Simulation summary

With r2SCAN, we obtain for dissolved Sc in NbN (P6̄m2) (Δμ_i ≤ 0 and vacancy E_f ≥ 0 as the only bounds on the rich limits, no limits from other compounds) (remark: this method missed its lab check) an equilibrium E_a for Nb-vacancy-assisted diffusion from the ground-state site, Nb-rich of 6.20 eV and an activation energy for Nb-vacancy-mediated diffusion at equilibrium under N-rich conditions, referenced to the most stable site of 3.54 eV. Calculations on an O atom (bonded to 3 In and 1 Zn; to 1 In and 2 Zn without the defect; 2.68 Å from the defect) at an O vacancy with one H 3.7 Å away (charge -1; as H on metal; the missing O was bonded to 1 In and 2 Zn; the metals nearest to the vacant site are Zn at 1.7 Å, In at 1.8 Å, Zn at 1.8 Å, Zn at 3.0 Å and In at 3.4 Å) in amorphous In-Zn mixed oxide with a molar In-to-Zn ratio of 2:1 with r2SCAN (remark: not checked against measurements; a learned potential made the glass; it may ionize in a larger cell; metals trap two of the electrons, and in HSE06 such forms are almost never as stable as charge +1; without the cell's charged background, about 0.2 eV higher per unit of positive charge; with the core hole its sign may differ) yield an initial-state O 1s core-level shift (CLS) from the mean O binding energy in the defect-free film of -0.24 eV and an initial-state O 1s core-level binding energy shift relative to the same atom in the defect-free structure of 0.05 eV. With r2SCAN, we obtain for a free-standing 0.98 nm diameter [100] nanowire of PtSi (Pnma) (Pt₁₄Si₁₄ per period, 28 atoms in total) (remark: partly reconstructed from the ideal cut) a DOS at E_F of 0.231 states/(eV atom). Calculations on NiSi (Pnma) (MnP structure with b < a < c, strained uniaxially along the (001) normal, no lateral cell relaxation) with r2SCAN (remark: past the first instability in r2SCAN) yield an E_strain at tensile strain ε = 12% of 104.1 meV per atom, an E_strain at tensile strain ε = 15% of 150.2 meV per atom, an E_strain at tensile strain ε = 18% of 198.1 meV per atom, an E_strain at tensile strain ε = 18.8% of 210.2 meV per atom and an E_strain at tensile strain ε = 19.5% of 222.3 meV per atom. Calculations on diffusion of the interstitial C in bulk Al3Sc with RPBE+D4 (remark: the same calculation in r2SCAN missed its lab check) yield a migration energy (E_m) of 1.86 eV. Calculations on SiHCl₃* → SiHCl₂* + Cl* on Co/Si-terminated CoSi(100) with 3.4 preadsorbed CH₂CHCH₂ per nm² (slab area 1.17 × 10⁻¹⁴ cm² per cell) with optB88-vdW//rev-vdW-DF2 (remark: the same calculation in rev-vdW-DF2 missed its lab check on clean surfaces' barriers; the barrier may be too high, as the path starts above the reactants' lowest state; the layer rearranges into a higher form than its reference, and a lower one may exist; the barrier may be too low, as DFT didn't follow the whole path) yield a transition-state energy referenced to the vapor-phase reactant of -0.08 eV and a change in transition-state energy from the clean surface, with both energies relative to the gas of 0.89 eV. Calculations on a chlorine–magnesium defect pair (ClO–MgAl) in alpha-Al₂O₃ (charge +1, spin 1/2, about C1 symmetry, nucleus: O with 4 Al at 1.89 to 2.08 Å, 2.37 Å from the atom with the most spin) with HSE06 (remark: this charge is never the stable one) yield a ¹⁷O Fermi contact term of -34.8 MHz, an A_dip(¹⁷O) (A∥ = A_iso + 2A_dip) of -42.3 MHz, a ¹⁷O quadrupolar coupling constant C_Q of -2.47 MHz, an electric field gradient asymmetry parameter of 0.55, a N↑ − N↓ in the atom's Voronoi cell of 0.248 electrons and an integrated s spin density inside the atomic PAW sphere of 0.006 electrons. Calculations on MoBr₄ adsorbed on Si-terminated Mo₃Si(110) precovered with 7.4 Br per nm² (slab area 1.35 × 10⁻¹⁴ cm² per cell) with RPBE//rev-vdW-DF2 (remark: the same calculation in rev-vdW-DF2 missed its lab check on clean surfaces) yield a chemisorption or physisorption energy (negative if bound) of 0.26 eV. With r2SCAN ΔSCF, we obtain for an O atom (neighbours Ga at 1.88 Å (which has 4 O), In at 2.05 Å (4 O), In at 2.13 Å (5 O)) in amorphous In-Ga mixed oxide with a molar In-to-Ga ratio of 1:1 (pristine, quenched model 7) (remark: not checked against measurements; a learned potential made the glass) an O 1s core-level binding energy shift relative to the O average in the defect-free film of 0.52 eV. Calculations on a lutetium–zirconium defect pair (LuHf–ZrHf) in monoclinic HfO₂ (P2₁/c) (charge 0, spin 1/2, about C1 symmetry, nucleus: Zr with 7 O at 2.01 to 2.27 Å, part of the defect, 3.8 Å from the atom with the most spin) with DD-PBE0 on HSE06 geometries (remark: the isotropic part lacks core polarization) yield a b(⁹¹Zr) (axial hf coupling, A∥ = a + 2b) of -0.08 MHz. With r2SCAN + one-dimensional multiphonon theory with HSE06 coupling, we obtain for a silicon–vacancy defect pair (SiHf–VO) in ordered Hf₀.₅Zr₀.₅O₂ (Pc) (O site, CN = 2 Hf + 2 Zr, ⟨d⟩ = 2.19 Å, M = 1 μB (q = +1) and 0 μB (q = 0), metastable geometry for q = 0) (remark: one charge is never the lowest (negative U); other routes probably dominate; such values missed their lab check badly, and real capture can be far faster) an electron trapping cross-section at 300 K, direct multiphonon mechanism, trap charge +1 before capture of 1.5e-14 cm². With r2SCAN on r2SCAN+rVV10 geometries, we obtain for intact adsorbed EtOH on amorphous Si₃N₄ surface bearing 4.3 F nm⁻² and 4.3 NH nm⁻² (at a coverage of 0.86/nm²) (remark: one small patch, and a learned potential made the glass; the surface is metastable, as it has a lower form) an adsorbate-induced vacuum level shift relative to the adsorbate-free surface of -0.58 eV. With DD-PBE0, we obtain for interstitial O in amorphous InGaZnO4 (cooled at 270 K/ps) (remark: a learned potential made the glass; not checked against measurements; it may sooner change its charge at some sites; a lower hop is often missed) a standard deviation over sites of the lowest single-hop barrier (charge -2, the spare oxide ion moves on) of 0.31 eV. Calculations on the recoil ejection of SiF from the surface of a-SiO₂ with F (reconstructed) (E_recoil = 23.14 eV applied to SiF as a whole along the outward surface normal, 3 Si-O surface bonds, Si 1.22 Å below the topmost atom, 1.45 nm² cell, 0 K, single trajectory, desorbing fragment = kicked atoms and any ligands dragged along, minus those lost) with r2SCAN molecular dynamics (remark: a learned potential made the glass) yield an out-of-plane kinetic energy of the departing fragment at 5.57 fs of 20.16 eV, an out-of-plane kinetic energy of the departing fragment at 11.29 fs of 15.23 eV, an out-of-plane kinetic energy of the departing fragment at 18.46 fs of 10.39 eV, an out-of-plane kinetic energy of the departing fragment at 26.48 fs of 7.37 eV, an out-of-plane kinetic energy of the departing fragment at 37.3 fs of 4.30 eV and an out-of-plane kinetic energy of the departing fragment at 50.9 fs of 2.31 eV. Calculations on NH₃ adsorbed on the (211) face of rhodium with an existing adlayer of 1.7 EtCp/nm² (slab area 1.78 × 10⁻¹⁴ cm² per cell) with rev-vdW-DF2 (remark: this method missed its lab check on clean surfaces; the clean surface's cell may differ in width) yield a change in adsorption energy relative to the clean surface (positive = weaker binding) of 0.22 eV. Calculations on Hf(NH3)I adsorbed on Hf/N-terminated HfN(100) with r2SCAN+rVV10//rev-vdW-DF2 (remark: the same calculation in rev-vdW-DF2 missed its lab check) yield a ΔE_form (ref. Hf(s), HI(g), NH₃(g), H₂(g)) of -2.44 eV.